Calculated properties

* Fe2Co (Fmmm), (100) surface, 4.2 Å film: PBEsol net magnetic moment 2.45 μB per atom
* IrMo2TiO8 (P2/m): PBE (remark: doubtful) net magnetic moment 0.24 μB per atom
* Co4C (Pm-3m): PBE net magnetic moment 1.20 μB per atom
* D019 Co3W: PBEsol net magnetic moment 0.19 μB per atom
* CoFeP2S6 (C2), 2D form, 1-layer: rev-vdW-DF2 net magnetic moment 0.50 μB per atom
* CoPtPd4Ni2 (R3m): r2SCAN net magnetic moment 0.57 μB per atom
* TiYSi (100) surface (P4/nmm), 6.1 Å thick: PBE (remark: doubtful) net magnetic moment 0.24 μB per atom
* CoAg (R-3m), (10-10) surface, 4.6 Å film: BLYP net magnetic moment 0.89 μB per atom